a 5-layer stack of BN in Ab Ca Bc Ca Ab stacking, sites lettered from the bottom, anions in capitals / r2SCAN+rVV10 (remark: not checked against measurements) / valence band maximum relative to the vacuum above (at 0.98 of the way from Γ to K): -5.899 eV / share of the valence band maximum on layer 1 from the bottom: 0.00 % / share of the valence band maximum on layer 2 from the bottom: 3 % / share of the valence band maximum on layer 3 from the bottom: 94 % / share of the valence band maximum on layer 4 from the bottom: 3 % / share of the valence band maximum on layer 5 from the bottom: 0.00 %
a 5-layer stack of WS2 in AbA BaB AbA BaB AbA stacking, sites lettered from the bottom, anions in capitals / rev-vdW-DF2 (remark: not checked against measurements) / valence band maximum relative to the vacuum above: -5.373 eV / conduction band minimum relative to the vacuum above: -4.316 eV
a 5-layer stack of WSe2 in AbA BcB CaC AcA CbC stacking, sites lettered from the bottom, anions in capitals / rev-vdW-DF2 with spin-orbit coupling (remark: not checked against measurements) / valence band maximum relative to the vacuum above (at K): -5.085 eV / share of the valence band maximum on layer 1 from the bottom: 0.00 % / share of the valence band maximum on layer 2 from the bottom: 0.00 % / share of the valence band maximum on layer 3 from the bottom: 0.00 % / share of the valence band maximum on layer 4 from the bottom: 1 % / share of the valence band maximum on layer 5 from the bottom: 99 %
2L MoS₂ (3R, AbA/BcB), in-plane lattice strained -1% along both axes, site letters run upward, cations lowercase and anions uppercase / rev-vdW-DF2 (remark: not checked against measurements) / valence band maximum relative to the vacuum above: -5.813 eV / conduction band minimum relative to the vacuum above: -4.484 eV